Computed values

formula; symmetry; case; theory; result; measured
orthorhombic ordered Zr0.25Ti0.75N; Cmmm; -; r2SCAN; "crystallographic density Dx 5.94 g/cm^3; energy above the convex hull of competing phases 53 meV atom⁻¹; E_coh per atom 6.75 eV atom⁻¹; density of states at the Fermi level 0.42 per eV per atom"; -
tetragonal Co1 O4 Te1; I4_1md; -; r2SCAN+U; "crystallographic density Dx 6.22 g/cm^3; energy above the convex hull of competing phases 40 meV atom⁻¹; density of states at the Fermi level 0.06 per eV per atom"; -
rhombohedral Fe8 Nb3 Sc1; R3m; -; r2SCAN; "crystallographic density Dx 7.69 g/cm^3; energy above the convex hull of competing phases 8 meV atom⁻¹; E_coh per atom 5.11 eV atom⁻¹; density of states at the Fermi level 0.79 per eV per atom"; -
rhombohedral Ba1 H6 Si1; R-3m; -; r2SCAN; "crystallographic density Dx 3.19 g/cm^3; energy above the convex hull of competing phases 18 meV atom⁻¹; E_coh per atom 2.89 eV atom⁻¹"; -
orthorhombic Au1 O2 Tl1; Cmcm; -; r2SCAN; "crystallographic density Dx 9.41 g/cm^3; energy above the convex hull of competing phases 139 meV atom⁻¹; E_coh per atom 3.20 eV atom⁻¹"; -
La2Fe3Sn5; Pmma; -; r2SCAN; "crystallographic density Dx 7.27 g/cm^3; energy above the convex hull of competing phases 48 meV atom⁻¹; E_coh per atom 4.22 eV atom⁻¹; density of states at the Fermi level 0.38 per eV per atom"; -
orthorhombic As1 Sb1 Zr1; Pnnm; -; r2SCAN; "crystallographic density Dx 7.26 g/cm^3; energy above the convex hull of competing phases 67 meV atom⁻¹; E_coh per atom 4.52 eV atom⁻¹; density of states at the Fermi level 0.20 per eV per atom"; -
tetragonal cadmium polonide; P4_2/mnm; -; r2SCAN; "crystallographic density Dx 6.58 g/cm^3; energy above the convex hull of competing phases 45 meV atom⁻¹; E_coh per atom 1.94 eV atom⁻¹"; CdPo (sphalerite, F-43m): density 7.2 g/cm³
antifluorite dilithium selenide; -; -; r2SCAN; "crystallographic density Dx 2.88 g/cm^3; energy above the convex hull of competing phases -338 meV atom⁻¹; E_coh per atom 3.32 eV atom⁻¹"; density 2.83 g/cm³ (fluorite, X-ray), cohesive energy 224 kcal/mol, or 3.24 eV per atom (298 K)
trigonal Ge1 Hf1 In2 Te6; P3; -; r2SCAN+rVV10; "crystallographic density Dx 6.41 g/cm^3; energy above the convex hull of competing phases 23 meV atom⁻¹; E_coh per atom 3.61 eV atom⁻¹"; -
eta-AuSn4; Ccce; spin-restricted; r2SCAN; "crystallographic density Dx 8.75 g/cm^3; E_coh per atom 3.26 eV atom⁻¹; density of states at the Fermi level 0.431 per eV per atom"; AuSn4 (Aea2): density 8.931 g/cm³ (297.8 K, specific gravity of alloy at this composition)
OsSe6; C2/c; -; r2SCAN+rVV10; "crystallographic density Dx 6.51 g/cm^3; energy above the convex hull of competing phases 95 meV atom⁻¹; E_coh per atom 3.57 eV atom⁻¹; density of states at the Fermi level 0.06 per eV per atom"; -
rhombohedral rubidium polyphosphate; R3m; spin-restricted; r2SCAN; "crystallographic density Dx 2.96 g/cm^3; E_coh per atom 4.71 eV atom⁻¹"; -
monoclinic Ni1 Sb5 V3; C2/m; -; r2SCAN+rVV10; "crystallographic density Dx 7.58 g/cm^3; energy above the convex hull of competing phases 73 meV atom⁻¹; E_coh per atom 3.93 eV atom⁻¹; density of states at the Fermi level 0.43 per eV per atom"; -
orthorhombic Cu1 Ni1 W2; Pbcm; -; r2SCAN; "crystallographic density Dx 15.03 g/cm^3; energy above the convex hull of competing phases 66 meV atom⁻¹; E_coh per atom 6.08 eV atom⁻¹; density of states at the Fermi level 0.54 per eV per atom"; -
triclinic O24 Re3 Sr8 Ti5; P-1; -; r2SCAN+U; "crystallographic density Dx 6.42 g/cm^3; energy above the convex hull of competing phases 14 meV atom⁻¹"; -